Relaxed structures from a DFT study of these cases:
- MoO2Cl2 adsorbed on a full inhibitor layer of butanethiol (bound by BuSH → C4H9S* + ½ H2; 6.5 per nm²) on bare NiAl(110)
- the reaction MoO2Cl2 → MoO2Cl* + Cl* at a full inhibitor layer of butanethiol (bound by BuSH → C4H9S* + ½ H2; 6.5 per nm²) on bare NiAl(110)
- the reaction [C4H9S]* + MoO2Cl2 → Cl* + [C4H9S]MoO2Cl at a full inhibitor layer of butanethiol (bound by BuSH → C4H9S* + ½ H2; 6.5 per nm²) on bare NiAl(110)
- the reaction MoO2Cl2 → MoOCl2* + O* at a full inhibitor layer of butanethiol (bound by BuSH → C4H9S* + ½ H2; 6.5 per nm²) on bare NiAl(110)
- MoO2Cl2 adsorbed on a full inhibitor layer of butanethiol (bound by BuSH → C4H9S* + ½ H2; 6.5 per nm²), less one molecule per cell, on bare NiAl(110)
- the reaction [C4H9S]* + MoO2Cl2 → Cl* + [C4H9S]MoO2Cl at a full inhibitor layer of butanethiol (bound by BuSH → C4H9S* + ½ H2; 6.5 per nm²), less one molecule per cell, on bare NiAl(110)
- the reaction MoO2Cl2 → MoOCl2* + O* at a full inhibitor layer of butanethiol (bound by BuSH → C4H9S* + ½ H2; 6.5 per nm²), less one molecule per cell, on bare NiAl(110)
- the reaction MoO2Cl2 → MoO2Cl2* (between the inhibitors) at a full inhibitor layer of butanethiol (bound by BuSH → C4H9S* + ½ H2; 6.5 per nm²), less one molecule per cell, on bare NiAl(110)

They can include metastable forms and reference structures, such as a clean host or a free molecule. Learned potentials proposed many of the starting structures, and made any amorphous part.

A slab (Al32C24Cl2H54MoNi32O2S6), relaxed in r2SCAN+rVV10 with the first 32 atoms held:
153
Lattice="11.4299 0 0 -5.7149 8.0822 0 0 0 32.5" pbc="T T F"
Al 1.429 0 6
Al 4.286 0 6
Al 7.144 0 6
Al 10.001 0 6
Ni 0 2.021 6
Ni 2.857 2.021 6
Ni 5.715 2.021 6
Ni 8.572 2.021 6
Al -1.429 4.041 6
Al 1.429 4.041 6
Al 4.286 4.041 6
Al 7.144 4.041 6
Ni -2.857 6.062 6
Ni 0 6.062 6
Ni 2.857 6.062 6
Ni 5.715 6.062 6
Ni 0 0 8.021
Ni 2.857 0 8.021
Ni 5.715 0 8.021
Ni 8.572 0 8.021
Al -1.429 2.021 8.021
Al 1.429 2.021 8.021
Al 4.286 2.021 8.021
Al 7.144 2.021 8.021
Ni -2.857 4.041 8.021
Ni 0 4.041 8.021
Ni 2.858 4.041 8.021
Ni 5.715 4.041 8.021
Al -4.286 6.062 8.021
Al -1.429 6.062 8.021
Al 1.429 6.062 8.021
Al 4.286 6.062 8.021
Al 1.469 0 10.001
Al 4.29 0.025 9.979
Al 7.134 0.025 9.981
Ni 2.877 2.053 10.041
Al -1.406 4.036 10.033
Al 1.373 4.036 9.991
Al 4.295 4.095 10.012
Al 7.169 4.069 10.039
Ni -0.021 6.044 10.013
Al 4.278 8.059 10.035
Ni -0.024 1.982 10.083
Ni 8.579 2.023 10.129
Ni 5.724 2.061 10.086
Ni -2.8 6.083 10.118
Ni 2.781 6.091 10.06
Ni 5.772 6.073 10.151
Ni 5.708 0.158 11.835
Ni 2.759 4.072 11.843
Ni 2.929 0.062 11.91
Ni 8.642 3.882 11.942
Ni 5.797 7.953 11.908
Al 1.462 2.01 12.042
Ni 0.025 3.928 12.019
Ni 5.705 4.069 11.973
Ni 2.762 8.015 11.955
Al 4.307 2.152 12.095
Al 1.349 6.046 12.139
Al 4.186 6.082 12.119
Al 9.984 1.913 12.175
Al 7.091 2.083 12.174
Al -1.393 6.072 12.175
Al -4.156 6.067 12.288
O -0.016 6.756 13.093
O -2.712 5.36 13.265
S -0.013 1.01 13.758
S 8.066 0.808 13.946
S 3.372 1.164 13.908
S 5.467 5.167 13.862
S -0.266 4.085 14.284
H 2.041 4.5 14.333
H 1.671 2.927 15.018
H 5.464 1.294 15.092
H 3.971 3.804 15.138
C 1.398 3.985 15.061
H 2.62 6.836 15.127
H 0.917 7.3 15.115
H 9.884 0.07 15.246
Mo -2.13 4.97 15.207
H 5.692 7.266 15.24
C 10.959 0.166 15.306
C 4.528 0.776 15.307
C 1.925 7.662 15.301
H -1.008 7.785 15.289
H 5.672 3.368 15.41
C 4.965 4.196 15.353
Cl -3.554 6.783 15.513
S 8.233 3.336 16.29
H 1.004 1.275 16.379
C 1.542 4.591 16.437
C -0.022 0.935 16.527
H 2.584 4.894 16.526
H 0.961 5.504 16.464
H 4.396 5.945 16.47
C 3.893 1.209 16.62
H -0.646 1.827 16.628
H 3.598 2.258 16.559
C 5.043 5.071 16.594
C 7.825 0.221 16.67
H 8.792 0.724 16.715
H 6.062 5.453 16.667
H 2.981 0.629 16.77
H 7.089 1.015 16.771
Cl -1.27 5.81 17.25
H 0.138 3.368 17.47
H 1.782 2.802 17.587
C 1.164 3.702 17.613
H -5.155 7.289 17.632
C 11.342 0.072 17.784
C 4.797 0.994 17.828
H 5.64 1.685 17.785
H 2.736 6.563 17.771
H 1.022 6.846 17.811
H -0.495 8.078 17.773
H 5.284 3.428 17.923
H 3.66 4.002 17.863
C 4.695 4.338 17.883
C 1.985 7.35 17.854
H 4.614 7.761 17.895
C 7.98 3.712 18.079
H 7.829 4.786 18.171
H 7.055 3.196 18.341
H 9.243 2.142 18.736
H -1.405 3.716 18.71
H 1.364 1.113 19.009
C 9.099 3.199 18.958
C 1.272 4.337 18.996
C 0.333 0.768 19.07
H 0.555 5.149 19.115
C 4.073 1.14 19.157
H 3.534 2.088 19.232
H 2.265 4.74 19.2
C 4.939 5.137 19.157
H 5.967 5.501 19.21
H 4.283 6.006 19.232
C 2.12 8.02 19.216
H 3.352 0.329 19.282
H 7.186 0.813 19.3
H -0.287 1.634 19.295
H 8.857 0.263 19.419
H 1.059 3.591 19.767
H 0.266 0.078 19.915
H 4.774 1.088 19.995
H 4.761 4.513 20.037
H 1.837 7.322 20.008
C 8.802 3.386 20.446
H -3.344 5.445 20.378
H 7.825 2.947 20.684
H -1.615 5.289 20.661
C -2.588 4.845 20.887
H -1.889 2.814 21.018
H -2.761 4.937 21.961

A slab (Al32C24H54Ni32S6), relaxed in r2SCAN+rVV10 with the first 32 atoms held:
148
Lattice="11.4299 0 0 -5.7149 8.0822 0 0 0 27.5" pbc="T T F"
Al 1.429 0 6
Al 4.286 0 6
Al 7.144 0 6
Al 10.001 0 6
Ni 0 2.021 6
Ni 2.857 2.021 6
Ni 5.715 2.021 6
Ni 8.572 2.021 6
Al -1.429 4.041 6
Al 1.429 4.041 6
Al 4.286 4.041 6
Al 7.144 4.041 6
Ni -2.857 6.062 6
Ni 0 6.062 6
Ni 2.857 6.062 6
Ni 5.715 6.062 6
Ni 0 0 8.021
Ni 2.857 0 8.021
Ni 5.715 0 8.021
Ni 8.572 0 8.021
Al -1.429 2.021 8.021
Al 1.429 2.021 8.021
Al 4.286 2.021 8.021
Al 7.144 2.021 8.021
Ni -2.857 4.041 8.021
Ni 0 4.041 8.021
Ni 2.858 4.041 8.021
Ni 5.715 4.041 8.021
Al -4.286 6.062 8.021
Al -1.429 6.062 8.021
Al 1.429 6.062 8.021
Al 4.286 6.062 8.021
Al 4.27 0.008 9.976
Al 7.138 0.031 10.004
Al 10.012 0.023 10.05
Ni 5.652 2.049 10.047
Al -1.405 4.037 10.009
Al 1.417 4.059 9.978
Al 4.296 4.098 10.008
Al 7.122 4.066 10.002
Al 1.459 0.011 10.058
Ni 0.037 2.024 10.115
Ni 2.876 2.031 10.077
Ni 8.571 2.035 10.065
Ni -2.854 6.084 10.051
Ni 0.01 6.068 10.075
Ni 2.836 6.098 10.063
Ni 5.73 6.11 10.145
Ni 2.829 4.043 11.842
Ni -0.045 8.05 11.85
Ni 8.569 4.016 11.854
Ni 8.513 0.048 11.968
Al 7.032 2.049 12.023
Ni 0.056 4.002 11.973
Ni 5.709 4.08 11.985
Ni -5.667 8.036 11.994
Ni -2.693 7.978 12.03
Al -1.39 2.043 12.128
Al 1.49 1.997 12.131
Al 4.309 2.13 12.126
Al -1.434 5.96 12.083
Al 1.487 6.133 12.137
Al 4.223 6.099 12.14
Al -4.203 6.051 12.186
S 8.465 1.451 13.781
S 3.661 0.884 13.945
S 0.317 1.039 13.94
S 0.416 5.08 13.881
S 5.732 5.225 13.917
H 2.172 3.599 14.617
H 5.876 0.928 14.888
H -0.501 7.341 14.871
H 3.736 7.74 14.964
C 4.997 0.308 15.083
C 1.354 4.115 15.129
H -3.986 7.523 15.12
C 8.606 0.307 15.203
H 4.96 3.367 15.218
H 6.751 3.489 15.189
H 1.984 7.78 15.205
C 5.816 4.038 15.339
C 0.837 0.014 15.389
H 0.617 3.388 15.471
H 5.733 7.39 15.532
S -1.973 4.911 15.824
H 2.662 5.616 15.95
C 1.827 4.984 16.273
H 9.657 1.746 16.402
C 4.48 0.47 16.5
C 8.804 1.068 16.495
H 1.918 1.513 16.459
C 1.048 0.875 16.619
H 1.006 5.643 16.567
H -2.105 7.902 16.611
H 4.152 1.504 16.661
H 7.942 1.718 16.674
C 5.818 4.773 16.668
H 4.943 5.431 16.734
H 6.709 5.406 16.704
H 0.194 1.546 16.756
H 3.073 3.478 17.154
H 6.433 0.664 17.354
H 0.057 7.12 17.406
H 4.159 7.559 17.442
C 5.522 0.094 17.54
C 2.234 4.113 17.456
C 8.981 0.079 17.638
C -2.29 4.716 17.607
H 2.429 7.459 17.632
H 6.582 3.046 17.707
H 1.412 3.434 17.68
H 8.372 3.95 17.741
H -3.66 7.422 17.75
C 1.237 0.053 17.892
H 4.864 3.273 17.886
C 5.813 3.812 17.858
H -0.686 3.37 17.987
H -2.695 5.65 18.012
H 6.063 7.526 18.077
H -0.288 5.043 18.321
C -1.079 4.294 18.426
H 3.418 5.575 18.542
C 2.588 4.89 18.713
C 5.065 0.333 18.97
C 9.083 0.736 19.002
H 9.931 1.42 19.047
H 2.428 1.517 18.961
C 1.519 0.93 19.105
H 4.849 1.39 19.146
H 1.738 5.486 19.057
H 8.181 1.316 19.221
C 6.046 4.503 19.197
H 7.04 4.95 19.241
H -1.554 7.848 19.195
H 0.701 1.633 19.281
H 5.32 5.299 19.368
H 2.873 4.217 19.526
H 5.834 0.029 19.684
H 3.49 8.077 19.796
C -1.381 4.071 19.911
H 1.646 0.332 20.01
H -2.255 3.419 20.004
H 5.96 3.794 20.024
H -2.46 5.923 20.304
H -0.545 3.526 20.365
C -1.618 5.351 20.702
H -0.738 5.997 20.672
H -1.837 5.132 21.749

A slab (Al32C24Cl2H54MoNi32O2S6, net moment 1.8 μB), relaxed in r2SCAN+rVV10 with the first 32 atoms held:
153
Lattice="11.4299 0 0 -5.7149 8.0822 0 0 0 32.5" pbc="T T F"
Al 1.429 0 6
Al 4.286 0 6
Al 7.144 0 6
Al 10.001 0 6
Ni 0 2.021 6
Ni 2.857 2.021 6
Ni 5.715 2.021 6
Ni 8.572 2.021 6
Al -1.429 4.041 6
Al 1.429 4.041 6
Al 4.286 4.041 6
Al 7.144 4.041 6
Ni -2.857 6.062 6
Ni 0 6.062 6
Ni 2.857 6.062 6
Ni 5.715 6.062 6
Ni 0 0 8.021
Ni 2.857 0 8.021
Ni 5.715 0 8.021
Ni 8.572 0 8.021
Al -1.429 2.021 8.021
Al 1.429 2.021 8.021
Al 4.286 2.021 8.021
Al 7.144 2.021 8.021
Ni -2.857 4.041 8.021
Ni 0 4.041 8.021
Ni 2.858 4.041 8.021
Ni 5.715 4.041 8.021
Al -4.286 6.062 8.021
Al -1.429 6.062 8.021
Al 1.429 6.062 8.021
Al 4.286 6.062 8.021
Al 4.288 0.023 9.981
Al 7.132 0.024 9.982
Ni 2.878 2.05 10.041
Al -1.4 4.033 10.02
Al 1.371 4.037 9.996
Al 4.293 4.096 10.011
Al 7.163 4.067 10.033
Ni -0.024 6.043 10.023
Al -4.244 8.081 10.002
Al 4.28 8.057 10.039
Ni -0.021 1.98 10.087
Ni 8.58 2.022 10.119
Ni 5.718 2.058 10.083
Ni -2.796 6.08 10.127
Ni 2.778 6.094 10.058
Ni 5.774 6.072 10.153
Ni 5.705 0.153 11.838
Ni 2.758 4.075 11.843
Ni 2.929 0.051 11.92
Ni 8.646 3.88 11.907
Ni 5.81 7.944 11.912
Al 1.467 2.013 12.038
Ni 0.013 3.929 12.022
Ni 5.7 4.074 11.974
Ni 2.757 8.023 11.959
Al 4.307 2.152 12.093
Al 1.348 6.048 12.142
Al 4.181 6.087 12.117
Al 9.983 1.905 12.166
Al 7.087 2.087 12.163
Al -1.4 6.064 12.205
Al -4.139 6.043 12.293
O -0.014 6.754 13.109
O -2.71 5.326 13.303
S -0.005 1.014 13.751
S 8.073 0.844 13.948
S 3.374 1.181 13.916
S 5.465 5.189 13.86
S -0.27 4.064 14.29
H 2.016 4.563 14.367
H 1.689 2.976 15.035
H 5.471 1.328 15.091
H 3.95 3.852 15.137
C 1.383 4.025 15.085
H 2.627 6.876 15.139
H 0.925 7.341 15.122
H 9.877 0.12 15.247
C 10.954 0.197 15.309
C 4.536 0.812 15.315
Mo -2.137 5.065 15.301
H 5.666 7.287 15.253
C 1.933 7.704 15.308
H -0.995 7.822 15.309
H 5.642 3.392 15.417
C 4.949 4.231 15.354
Cl -3.557 6.861 15.539
H 1.004 1.308 16.375
S 8.184 3.431 16.374
C -0.021 0.968 16.527
C 1.527 4.622 16.465
H 2.571 4.921 16.549
H 0.951 5.538 16.5
H 4.383 5.98 16.47
C 3.908 1.259 16.628
H -0.644 1.861 16.628
H 3.619 2.309 16.56
C 5.035 5.11 16.591
C 7.831 0.269 16.675
H 8.797 0.775 16.719
H 6.054 5.495 16.654
H 2.992 0.688 16.786
H 7.094 1.062 16.772
Cl -1.275 5.836 17.366
H 0.134 3.393 17.513
H 1.78 2.828 17.6
C 1.162 3.728 17.64
H -5.161 7.319 17.629
H 5.238 0.048 17.778
C 11.344 0.107 17.785
C 4.814 1.046 17.835
H 5.656 1.737 17.792
H 2.74 6.607 17.769
H 1.027 6.895 17.814
H 5.314 3.48 17.923
H 3.678 4.021 17.87
C 4.706 4.377 17.885
C 1.991 7.396 17.858
H 4.615 7.802 17.902
C 7.99 3.74 18.175
H 7.838 4.81 18.308
H 7.069 3.218 18.444
H 9.259 2.15 18.774
H -1.385 3.721 18.776
H 1.384 1.132 19.003
C 9.121 3.202 19.024
C 1.295 4.358 19.022
C 0.351 0.793 19.071
C 4.092 1.187 19.166
H 3.546 2.131 19.242
H 2.292 4.758 19.209
H 0.583 5.173 19.156
C 4.94 5.184 19.157
H 5.962 5.562 19.21
H 4.272 6.044 19.229
C 2.126 8.053 19.225
H 3.378 0.371 19.293
H 7.198 0.849 19.316
H -0.262 1.662 19.307
H 8.865 0.286 19.435
H 1.093 3.611 19.794
H 0.287 0.099 19.913
H 4.795 1.141 20.002
H 4.769 4.56 20.037
H 1.836 7.349 20.01
C 8.842 3.355 20.519
H -3.315 5.411 20.495
H 7.87 2.907 20.761
H -1.583 5.259 20.761
C -2.551 4.806 20.987
H -1.84 2.777 21.071
H -2.717 4.88 22.063

A slab (Al32C20ClH45Ni32S5), relaxed in r2SCAN+rVV10 with the first 32 atoms held:
135
Lattice="11.4299 0 0 -5.7149 8.0822 0 0 0 32.5" pbc="T T F"
Al 1.429 0 6
Al 4.286 0 6
Al 7.144 0 6
Al 10.001 0 6
Ni 0 2.021 6
Ni 2.857 2.021 6
Ni 5.715 2.021 6
Ni 8.572 2.021 6
Al -1.429 4.041 6
Al 1.429 4.041 6
Al 4.286 4.041 6
Al 7.144 4.041 6
Ni -2.857 6.062 6
Ni 0 6.062 6
Ni 2.857 6.062 6
Ni 5.715 6.062 6
Ni 0 0 8.021
Ni 2.857 0 8.021
Ni 5.715 0 8.021
Ni 8.572 0 8.021
Al -1.429 2.021 8.021
Al 1.429 2.021 8.021
Al 4.286 2.021 8.021
Al 7.144 2.021 8.021
Ni -2.857 4.041 8.021
Ni 0 4.041 8.021
Ni 2.858 4.041 8.021
Ni 5.715 4.041 8.021
Al -4.286 6.062 8.021
Al -1.429 6.062 8.021
Al 1.429 6.062 8.021
Al 4.286 6.062 8.021
Al 1.434 0.005 10.027
Al 4.279 0.009 9.998
Al -1.451 4.033 10.029
Al 1.417 4.031 9.986
Al 4.304 4.049 10.007
Al 7.159 4.044 10.042
Ni 0.001 6.05 10.046
Ni -2.862 6.079 10.004
Al 1.419 8.081 10.014
Al 4.295 8.08 10.005
Ni -0.014 2.011 10.079
Ni 2.87 2.033 10.054
Ni 5.748 2.029 10.102
Ni 2.84 6.048 10.091
Ni 5.72 6.071 10.08
Ni 8.556 1.993 10.155
Ni 2.858 3.977 11.913
Ni 2.921 8.054 11.943
Al 1.443 1.972 12.047
Ni -2.827 4.039 12.018
Ni -0.011 4.032 11.954
Ni 5.694 4.043 11.987
Al -1.473 6.028 12.031
Al -4.237 6.072 12.049
Ni 5.702 8.025 11.975
Ni -2.825 8.064 11.993
Ni -0.101 8.052 11.953
Al -1.4 2.04 12.138
Al 4.331 2.031 12.082
Al 4.271 6.04 12.085
Al 1.396 6.11 12.06
Al 7.124 2.038 12.187
S 1.421 4.343 13.615
S 1.357 7.989 13.597
S -0.392 0.934 13.949
S 2.932 1.182 13.929
S 5.477 5.217 13.94
Cl 8.062 3.086 14.14
H 3.953 3.555 14.753
H -2.027 7.22 14.929
H -3.793 7.331 14.892
H 3.967 7.308 14.964
C -2.877 7.876 15.141
H -0.907 3.205 15.239
C 4.821 4.046 15.194
C 9.962 0.237 15.26
H 9.076 0.871 15.288
H 5.605 3.299 15.341
H -0.858 4.94 15.334
H 0.221 6.701 15.259
C 1.06 7.395 15.33
C 1.076 3.964 15.399
H 1.47 2.954 15.547
H 1.955 6.833 15.605
C -0.397 4.031 15.738
H 5.613 0.982 16.024
H 1.672 4.671 15.98
C 6.502 0.421 16.328
H 7.327 1.139 16.329
H 3.667 5.474 16.286
C 4.462 4.748 16.486
H 5.814 7.62 16.541
C 2.83 0.27 16.582
C 10.704 0.255 16.584
H 1.992 0.956 16.74
H -0.272 1.242 16.728
H 3.74 0.837 16.799
H 5.318 5.324 16.857
H 3.208 3.131 17.14
H -2.759 4.369 17.125
H 9.074 2.668 17.177
C -0.629 3.96 17.247
H -2.194 6.463 17.331
H -3.928 6.636 17.358
C 4.007 3.757 17.549
C -2.994 7.177 17.548
C -2.081 3.644 17.58
H 3.629 7.047 17.64
H 0.022 3.191 17.684
H -0.322 4.905 17.713
C 0.614 7.905 17.725
H 8.986 0.667 17.799
H 4.842 3.083 17.762
H -0.304 7.31 17.751
C 4.09 8.028 17.774
H 1.431 7.199 17.906
H -2.26 3.634 18.658
H 2.657 5.048 18.652
C 6.307 0.855 18.845
H 5.428 1.497 18.779
H 7.189 1.501 18.805
C 3.532 4.418 18.835
C -2.925 7.604 19.007
H 5.626 7.312 19.127
C 4.83 8.06 19.103
H 2.025 0.268 19.233
H -1.956 8.047 19.241
H -0.425 0.956 19.27
H 4.31 5.051 19.267
H 3.25 3.674 19.583
H -3.076 6.757 19.68
H 6.289 0.373 19.825
H 4.157 7.859 19.939

A slab (Al32C20Cl2H45MoNi32O2S5), relaxed in r2SCAN+rVV10 with the first 32 atoms held:
139
Lattice="11.4299 0 0 -5.7149 8.0822 0 0 0 30" pbc="T T F"
Al 1.429 0 6
Al 4.286 0 6
Al 7.144 0 6
Al 10.001 0 6
Ni 0 2.021 6
Ni 2.857 2.021 6
Ni 5.715 2.021 6
Ni 8.572 2.021 6
Al -1.429 4.041 6
Al 1.429 4.041 6
Al 4.286 4.041 6
Al 7.144 4.041 6
Ni -2.857 6.062 6
Ni 0 6.062 6
Ni 2.857 6.062 6
Ni 5.715 6.062 6
Ni 0 0 8.021
Ni 2.857 0 8.021
Ni 5.715 0 8.021
Ni 8.572 0 8.021
Al -1.429 2.021 8.021
Al 1.429 2.021 8.021
Al 4.286 2.021 8.021
Al 7.144 2.021 8.021
Ni -2.857 4.041 8.021
Ni 0 4.041 8.021
Ni 2.858 4.041 8.021
Ni 5.715 4.041 8.021
Al -4.286 6.062 8.021
Al -1.429 6.062 8.021
Al 1.429 6.062 8.021
Al 4.286 6.062 8.021
Al 1.433 0.021 10.006
Al 7.165 0.032 10.013
Al 9.982 0.046 10.001
Ni -0.01 2.06 10.009
Al 1.431 4.053 10.029
Al 4.28 4.054 9.971
Al 7.139 4.077 10.021
Ni 5.681 6.064 10.024
Al -1.428 8.079 10.017
Ni 2.884 2.03 10.078
Ni 5.718 2.024 10.097
Ni 8.569 2.075 10.088
Al -1.412 4.079 10.066
Ni -2.863 6.087 10.094
Ni 0.048 6.079 10.118
Ni 2.866 6.075 10.11
Ni -0.014 0.063 11.883
Ni 2.907 3.983 11.922
Ni 5.64 4.046 11.929
Ni 0.002 8.001 11.934
Ni 8.605 0.027 11.997
Al 1.387 2.011 12.041
Ni -2.899 4.1 11.993
Ni -2.876 8.054 11.976
Al 4.316 1.982 12.108
Al -1.393 2.069 12.083
Al 7.166 2.171 12.104
Ni 0.085 4.032 12.072
Al -1.428 6.05 12.125
Al 7.059 6.124 12.074
Al 4.339 6.23 12.114
Al 1.52 6.053 12.164
S 7.133 0.439 13.618
S 4.314 4.451 13.663
S 3.177 1.047 13.915
S -2.898 5.325 13.908
S 0.477 5.085 14.036
H 2.092 3.463 14.808
H -1.717 3.486 14.853
H 5.735 3.029 14.965
H -1.277 7.379 15.037
H 3.815 7.461 14.956
H 9.559 1.118 15.064
C -2.552 4.081 15.232
C 4.075 0.281 15.337
H 7.996 3.436 15.295
C 4.924 3.701 15.252
C 1.234 3.948 15.271
C 7.627 0.257 15.404
H 0.476 3.178 15.444
C 9.132 0.223 15.531
H 4.931 0.927 15.535
H 4.089 3.106 15.625
H 1.429 7.423 15.748
H 7.186 1.105 15.935
H 6.198 5.318 15.855
C 5.366 4.733 16.263
H -1.385 5.447 16.382
H 2.406 5.379 16.356
H -3.279 7.494 16.414
C 3.141 0.24 16.534
H 2.531 1.148 16.55
C -2.22 4.759 16.545
H 4.551 5.438 16.456
H 5.883 7.529 16.499
H 0.033 1.19 16.634
C 1.593 4.673 16.556
H 0.749 5.276 16.905
H -3.067 5.369 16.869
C 9.605 0.136 16.977
C 11.117 0.247 17.064
H -1.035 3.13 17.293
H 2.843 3.086 17.296
H 6.618 3.374 17.377
H 3.549 7.279 17.424
H 9.14 0.936 17.563
C -1.86 3.763 17.642
C 5.779 4.051 17.567
C 2.011 3.699 17.657
H 8.723 3.094 17.823
C 3.893 0.123 17.854
H 4.628 0.938 17.913
H 1.19 3 17.852
H 4.961 3.414 17.919
H -1.236 7.282 17.87
H 0.037 0.194 18.096
H 6.973 5.684 18.346
O 1.18 7.353 18.528
C 6.152 5.038 18.662
H -0.626 5.12 18.807
H 3.188 5.14 18.771
C -1.473 4.443 18.948
H 5.312 5.689 18.915
C 2.422 4.384 18.953
H -3.475 7.447 19.038
C 2.968 0.179 19.061
H 2.407 1.117 19.082
H -2.303 5.031 19.344
H 1.575 4.886 19.42
O 7.212 1.871 19.482
H 6.464 4.513 19.566
H -1.196 3.709 19.707
H 2.827 3.664 19.668
Mo 7.318 0.223 19.866
H 3.525 0.098 19.995
Cl 3.713 7.79 20.548
Cl 0.244 7.796 21.61

A slab (Al32C20Cl2H45MoNi32O2S5, net moment 0.4 μB), relaxed in r2SCAN+rVV10 with the first 32 atoms held:
139
Lattice="11.4299 0 0 -5.7149 8.0822 0 0 0 30" pbc="T T F"
Al 1.429 0 6
Al 4.286 0 6
Al 7.144 0 6
Al 10.001 0 6
Ni 0 2.021 6
Ni 2.857 2.021 6
Ni 5.715 2.021 6
Ni 8.572 2.021 6
Al -1.429 4.041 6
Al 1.429 4.041 6
Al 4.286 4.041 6
Al 7.144 4.041 6
Ni -2.857 6.062 6
Ni 0 6.062 6
Ni 2.857 6.062 6
Ni 5.715 6.062 6
Ni 0 0 8.021
Ni 2.857 0 8.021
Ni 5.715 0 8.021
Ni 8.572 0 8.021
Al -1.429 2.021 8.021
Al 1.429 2.021 8.021
Al 4.286 2.021 8.021
Al 7.144 2.021 8.021
Ni -2.857 4.041 8.021
Ni 0 4.041 8.021
Ni 2.858 4.041 8.021
Ni 5.715 4.041 8.021
Al -4.286 6.062 8.021
Al -1.429 6.062 8.021
Al 1.429 6.062 8.021
Al 4.286 6.062 8.021
Al 1.434 0.02 10.007
Al 7.164 0.032 10.015
Al 9.984 0.045 9.999
Ni -0.009 2.059 10.009
Al 1.43 4.054 10.028
Al 4.28 4.054 9.974
Al 7.139 4.075 10.019
Ni 5.683 6.061 10.026
Al -1.43 8.079 10.016
Ni 2.883 2.031 10.079
Ni 5.715 2.023 10.098
Ni 8.57 2.074 10.087
Al -1.412 4.079 10.065
Ni -2.865 6.085 10.094
Ni 0.046 6.079 10.118
Ni 2.866 6.074 10.11
Ni -0.014 0.06 11.883
Ni 2.9 3.985 11.922
Ni 5.647 4.04 11.93
Ni -0.009 8.004 11.933
Ni 8.615 0.024 11.991
Al 1.386 2.009 12.041
Ni 8.531 4.095 11.991
Ni -2.875 8.055 11.979
Al 4.312 1.985 12.114
Al -1.392 2.068 12.081
Al 7.167 2.163 12.103
Ni 0.085 4.032 12.07
Al -1.43 6.048 12.125
Al 7.06 6.123 12.076
Al 4.339 6.223 12.116
Al 1.518 6.06 12.162
S 7.145 0.427 13.611
S 4.316 4.44 13.658
S 3.177 1.045 13.922
S -2.902 5.323 13.906
S 0.469 5.091 14.029
H 2.083 3.479 14.828
H -1.73 3.482 14.857
H 3.823 7.432 14.943
H 9.598 1.09 15.008
H 5.727 3.054 15.01
H -1.264 7.38 15.032
C -2.568 4.076 15.231
C 4.095 0.284 15.335
H 7.98 3.431 15.286
C 4.912 3.731 15.274
C 1.223 3.971 15.281
C 7.657 0.276 15.395
C 9.163 0.213 15.505
H 4.956 0.929 15.516
H 0.464 3.206 15.467
H 4.075 3.142 15.655
H 6.174 5.369 15.833
H 1.446 7.455 15.758
H 7.237 1.138 15.916
C 5.342 4.795 16.256
H 2.399 5.417 16.34
H -1.417 5.446 16.395
H 4.524 5.503 16.417
H 5.928 7.538 16.428
H 0.082 1.199 16.548
C -2.248 4.75 16.549
H -3.233 7.499 16.453
C 3.187 0.246 16.552
H 2.575 1.154 16.578
C 1.58 4.72 16.553
C 9.659 0.163 16.945
H 0.732 5.333 16.882
H -3.102 5.351 16.872
C 11.174 0.261 16.996
H -1.051 3.129 17.295
H 2.812 3.147 17.353
H 6.597 3.489 17.423
H 3.6 7.323 17.43
H 9.215 0.979 17.516
C -1.888 3.747 17.639
C 5.752 4.164 17.586
C 1.984 3.78 17.687
H 8.702 3.062 17.793
C 3.976 0.148 17.851
H 4.69 0.977 17.882
H 1.154 3.097 17.903
H -1.131 7.318 17.859
H 0.119 0.222 18.02
H 4.939 3.529 17.954
H 6.925 5.834 18.318
O 7.058 1.3 18.424
C 6.106 5.193 18.649
H 3.187 5.236 18.748
H -0.684 5.103 18.844
H 5.259 5.846 18.873
C -1.528 4.419 18.957
C 2.385 4.523 18.952
C 3.088 0.19 19.086
H 2.51 1.118 19.119
H -3.338 7.443 19.095
H -2.366 5.002 19.343
H 1.548 5.085 19.368
H 6.409 4.708 19.578
H -1.26 3.681 19.716
H 2.745 3.835 19.72
H 3.678 0.125 20.001
Mo 7.09 0.63 19.989
O 0.559 7.229 20.045
Cl 9.265 0.357 20.61
Cl 6.144 2.108 21.436
